Simulation summary

cleavage of the Ge–H bond in the germanium cluster model Ge(GeH₃)F₂–H by HF in aqueous solution, 1 M etchant, 3 more waters treated explicitly, associative channel
functional: LC-ωPBE-D3(BJ)/SMD//B3LYP-D4
remark: this method missed its lab check; ωB97M-V's barriers for Ge and SiGe are far above those from measured etch rates
Gibbs energy barrier at 25 °C (largest rise from the reactants or any minimum reached first): 124.4 kJ/mol
log10 of the Eyring rate per bond in s⁻¹ (25 °C, 1 mol/L of etchant): -9.0

Si–C bond cleavage in the low-k organosilicate cluster model SiF₃–CH₃ by OH⁻ with N(CH₃)₄⁺ in aqueous solution, with 3 extra water molecules treated explicitly, 1 mol L⁻¹ preassembled etchant, via an associative pathway
functional: ωB97M-V/C-PCM//B3LYP-D4
remark: this method missed its lab check
Gibbs energy barrier at 25 °C (largest rise from the reactants or any minimum reached first): 148.2 kJ/mol
log10 of the Eyring rate per bond in s⁻¹ (25 °C, 1 mol/L of preassociated etchant): -13.2

aqueous-phase scission of the silicon–germanium bond in SiH(GeH₃)(SiH₃)-GeH₃ (a molecular model for SiGe) by the HF₂⁻ ion, 1 M etchant, 3 more waters treated explicitly, associative channel
functional: ωB97M-V/SMD//B3LYP-D4
remark: this method missed its lab check; ωB97M-V's barriers for Ge and SiGe are far above those from measured etch rates
Gibbs energy barrier at 25 °C (largest rise from the reactants or any minimum reached first): 95.0 kJ/mol
log10 of the Eyring rate per bond in s⁻¹ (25 °C, 1 mol/L of etchant): -3.8
log10 of the second-order Eyring rate constant per bond in L mol⁻¹ s⁻¹ (25 °C, dilute limit): -3.8

aqueous cleavage of the Ga-N bond of [Ga(OH)3-NH2]⁻ (a cluster model of GaN in an alkali) by F⁻, plus 3 explicit H2O, etchant conc. 1 M, route beginning with attachment of the incoming group to the metal
functional: LC-ωPBE-D3(BJ)/SMD//B3LYP-D4
remark: this method missed its lab check; continuum solvation is poor at so high a charge; the metal has fewer neighbors than in many solids, so may react far more easily than its film; the metal may hold too few waters; ωB97M-V's barriers on metals are below measured ones
Gibbs energy barrier at 25 °C (largest rise from the reactants or any minimum reached first): 50.1 kJ/mol
log10 of the Eyring rate per bond in s⁻¹ (25 °C, 1 mol/L of etchant): 4.0

Zn-O bond-breaking step in the etching of In, Ga, Zn or Sn oxide (e.g. IGZO or ITO, modeled by the Zn(OH)(H₂O)₂-OSn(OH)₃ cluster) by aqueous HF₂⁻, plus 3 explicit H2O, etchant conc. 1 M, route beginning with attachment of the incoming group to the metal
functional: PBE0-D3(BJ)/SMD//B3LYP-D4
remark: this method missed its lab check; the metal has fewer neighbors than in many solids, so may react far more easily than its film; the metal may hold too few waters; ωB97M-V's barriers on metals are below measured ones; forms with a further bridge, which can be much lower, were left out
Gibbs energy barrier at 25 °C (largest rise from the reactants or any minimum reached first): 38.9 kJ/mol
log10 of the Eyring rate per bond in s⁻¹ (25 °C, 1 mol/L of etchant): 6.0

aqueous-phase scission of the tin–oxygen bond in Sn(OH)₃-OSn(OH)₃ (a molecular model for SnO₂) by the OH⁻ ion, 3 additional explicit water molecules, 1 M etchant, hydrolysis
functional: r²SCAN-D4/SMD//B3LYP-D4
remark: this method missed its lab check; the metal has fewer neighbors than in many solids, so may react far more easily than its film; the metal may hold too few waters; ωB97M-V's barriers on metals are below measured ones; forms with a further bridge, which can be much lower, were left out
Gibbs energy barrier at 25 °C (largest rise from the reactants or any minimum reached first): 40.8 kJ/mol
log10 of the Eyring rate per bond in s⁻¹ (25 °C, 1 mol/L of etchant): 5.7

Si(NH₂)₃-NHSi(OH)₃ + H2O reaction in aqueous solution (Si–N cleavage, silicon nitride cluster model), 3 additional explicit water molecules, pure water, associative mechanism
functional: ωB97M-V/C-PCM//B3LYP-D4
remark: this method missed its lab check; probably overstates the barrier, as another protonated group would leave first; ωB97M-V's Si-N barriers are far below those from measured etch rates
Gibbs energy barrier at 25 °C (largest rise from the reactants or any minimum reached first, even off the path): 60.5 kJ/mol
log10 of the Eyring rate per bond in s⁻¹ (25 °C, in pure water): 2.2

Ge-H cleavage in GeH(GeH₃)(OH)-H by F⁻ (Ge cluster model, aqueous), 3 additional explicit H₂O, etchant at 1 mol L⁻¹, alternative pathway (associative) rather than the lowest found
functional: ωB97M-V/SMD//B3LYP-D4
remark: this method missed its lab check; ωB97M-V's barriers for Ge and SiGe are far above those from measured etch rates
Gibbs energy barrier at 25 °C (largest rise from the reactants or any minimum reached first): 154.3 kJ/mol

splitting of the silicon model compound SiH(SiH₃)(OH)-SiH₃ at the Si-Si bond by H₃PO₄ in water, 3 additional explicit water molecules, 1 M etchant, direct pathway without an adduct, not the lowest path found
functional: LC-ωPBE-D3(BJ)/SMD//B3LYP-D4
remark: this method missed its lab check
Gibbs energy barrier at 25 °C (largest rise from the reactants or any minimum reached first): 123.3 kJ/mol

H₃PO₄-promoted Si–N hydrolysis of the silicon nitride model cluster Si(OH)₃-N(SiH₃)₂ in water, 1 M etchant, 3 more waters treated explicitly, associative channel
functional: LC-ωPBE-D3(BJ)/SMD//B3LYP-D4
remark: this method missed its lab check; ωB97M-V's Si-N barriers are far below those from measured etch rates
Gibbs energy barrier at 25 °C (largest rise from the reactants or any minimum reached first): 79.0 kJ/mol
log10 of the Eyring rate per bond in s⁻¹ (25 °C, 1 mol/L of etchant): -1.0

the aqueous cleavage of the Si-O bond of Si(OH)2-O in the ring Si(OH)2O(SiH2O) (a cluster model of strained SiO2) by F⁻, 3 further explicit waters, etchant at 1 mol/L, associative path
functional: ωB97M-V/SMD//B3LYP-D4
remark: this method missed its lab check
Gibbs energy barrier at 25 °C (largest rise from the reactants or any minimum reached first): 23.4 kJ/mol
log10 of the Eyring rate per bond in s⁻¹ (25 °C, 1 mol/L of etchant): 8.7
log10 of the second-order Eyring rate constant per bond in L mol⁻¹ s⁻¹ (25 °C, dilute limit): 8.7

silicon nitride wet-etch step in which aqueous H₃O⁺ breaks the Si-N bond of the model cluster Si(OH)₃-NH₂ by acid hydrolysis, 3 additional explicit H₂O, etchant at 1 mol L⁻¹, alternative pathway (associative) rather than the lowest found
functional: r²SCAN-D4/SMD//B3LYP-D4
remark: this method missed its lab check; ωB97M-V's Si-N barriers are far below those from measured etch rates
Gibbs energy barrier at 25 °C (largest rise from the reactants or any minimum reached first): 24.0 kJ/mol

aqueous cleavage of the Si-Si bond of SiH2(OH)-SiH2BH3⁻ (a cluster model of boron-doped silicon) by HF2⁻, 1 M etchant, 3 more waters treated explicitly, associative channel
functional: ωB97M-V/C-PCM//B3LYP-D4
remark: this method missed its lab check; continuum solvation is poor at so high a charge
Gibbs energy barrier at 25 °C (largest rise from the reactants or any minimum reached first): 141.8 kJ/mol
log10 of the Eyring rate per bond in s⁻¹ (25 °C, 1 mol/L of etchant): -12.0

the aqueous cleavage of the Zr-O bond of Zr(OH)3-OSi(OH)3 (a cluster model of a silicate of Zr) by H3PO4, 3 further explicit waters, etchant at 1 mol/L, an alternative to the lowest path found, a path on which the metal first binds the new group
functional: r²SCAN-D4/SMD//B3LYP-D4
remark: this method missed its lab check; the metal has fewer neighbors than in many solids, so may react far more easily than its film; the metal may hold too few waters; ωB97M-V's barriers on metals are below measured ones; forms with a further bridge, which can be much lower, were left out
Gibbs energy barrier at 25 °C (largest rise from the reactants or any minimum reached first): 47.6 kJ/mol

aqueous oxidation of the Si-Si bond of SiH3-SiH3 (a cluster model of silicon) by H2O2 with F⁻, 3 further explicit waters, etchant at 1 mol/L, its parts already together, an alternative to the lowest path found, multistep oxidation
functional: DLPNO-CCSD(T)/CBS//B3LYP-D4 plus ωB97M-V/SMD solvation
remark: this method missed its lab check
Gibbs energy barrier at 25 °C (largest rise from the reactants or any minimum reached first): 99.4 kJ/mol

HF-promoted aqueous hydrolysis of SiH₃-Br at the Si-Br bond, 1 M etchant, 3 more waters treated explicitly, associative channel
functional: r²SCAN-D4/SMD//B3LYP-D4
remark: this method missed its lab check; rough, as its top isn't a saddle
Gibbs energy barrier at 25 °C (largest rise from the reactants or any minimum reached first, even off the path): 39.2 kJ/mol
log10 of the Eyring rate per bond in s⁻¹ (25 °C, 1 mol/L of etchant): 5.9

aqueous reaction in which the HO₂⁻ anion oxidizes the germanium–silicon bond of the SiGe model cluster Ge(SiH₃)(OH)₂-SiH₃, 3 further explicit waters, etchant at 1 mol/L, a second alternative to the lowest path found, multistep oxidation
functional: LC-ωPBE-D3(BJ)/SMD//B3LYP-D4
remark: this method missed its lab check; rough, as a constrained structure stands in for a saddle; ωB97M-V's barriers for Ge and SiGe are far above those from measured etch rates
Gibbs energy barrier at 25 °C (largest rise from the reactants or any minimum reached first): 60.2 kJ/mol

the aqueous cleavage of the Si-H bond of Si(SiH3)3-H (a cluster model of silicon) by OH⁻ with N(CH3)4⁺, 3 further explicit waters, etchant at 1 mol/L, its parts already together, associative path
functional: ωB97M-V/SMD//B3LYP-D4
remark: this method missed its lab check
Gibbs energy barrier at 25 °C (largest rise from the reactants or any minimum reached first): 74.9 kJ/mol
log10 of the Eyring rate per bond in s⁻¹ (25 °C, 1 mol/L of preassociated etchant): -0.3

the aqueous cleavage of the Si-Cl bond of Si(OSiH3)3-Cl (a cluster model of SiO2 with leftover Cl) by F⁻, 3 further explicit waters, etchant at 1 mol/L, associative path
functional: r²SCAN-D4/SMD//B3LYP-D4
remark: this method missed its lab check; rough, as its top isn't a saddle
Gibbs energy barrier at 25 °C (largest rise from the reactants or any minimum reached first): 40.6 kJ/mol
log10 of the Eyring rate per bond in s⁻¹ (25 °C, 1 mol/L of etchant): 5.7

the aqueous cleavage of the Si-O bond of Si(OH)3-OSi(OSiH3)3 (a cluster model of SiO2) by F⁻, 3 further explicit waters, etchant at 1 mol/L, associative path
functional: PBE0-D3(BJ)/SMD//B3LYP-D4
remark: this method missed its lab check
Gibbs energy barrier at 25 °C (largest rise from the reactants or any minimum reached first): 45.9 kJ/mol
log10 of the Eyring rate per bond in s⁻¹ (25 °C, 1 mol/L of etchant): 4.7

the aqueous cleavage of the Ge-O bond of Ge(OH)3-OH by HCl, 3 further explicit waters, etchant at 1 mol/L, its parts already together, associative path
functional: ωB97M-V/SMD//B3LYP-D4
remark: this method missed its lab check
Gibbs energy barrier at 25 °C (largest rise from the reactants or any minimum reached first): 25.0 kJ/mol
log10 of the Eyring rate per bond in s⁻¹ (25 °C, 1 mol/L of preassociated etchant): 8.4

aqueous-phase oxidation of SiH₂(OH)-Si(SiH₃)₃ (a model cluster for silicon) by HO₂⁻ at the Si-Si bond, with 3 extra water molecules treated explicitly, 1 mol L⁻¹ etchant, oxidation via a multistep mechanism
functional: LC-ωPBE-D3(BJ)/SMD//B3LYP-D4
remark: this method missed its lab check
Gibbs energy barrier at 25 °C (largest rise from the reactants or any minimum reached first): 50.5 kJ/mol
log10 of the Eyring rate per bond in s⁻¹ (25 °C, 1 mol/L of etchant): 3.9

HF-mediated Si–N bond scission in the SiCN model cluster Si(NH₂)₃-NHSi(CH₃)₃ in water, 1 M etchant, 3 more waters treated explicitly, associative channel
functional: PBE0-D3(BJ)/SMD//B3LYP-D4
remark: this method missed its lab check; probably overstates the barrier, as another protonated group would leave first; ωB97M-V's Si-N barriers are far below those from measured etch rates
Gibbs energy barrier at 25 °C (largest rise from the reactants or any minimum reached first): 47.5 kJ/mol
log10 of the Eyring rate per bond in s⁻¹ (25 °C, 1 mol/L of etchant): 4.5

aqueous cleavage of the Si-Cl bond of Si(OSiH3)2(OH)-Cl (a cluster model of SiO2 with leftover Cl) by water, 3 additional explicit water molecules, pure water, associative mechanism
functional: ωB97M-V/C-PCM//B3LYP-D4
remark: this method missed its lab check
Gibbs energy barrier at 25 °C (largest rise from the reactants or any minimum reached first): 43.6 kJ/mol
log10 of the Eyring rate per bond in s⁻¹ (25 °C, in pure water): 5.2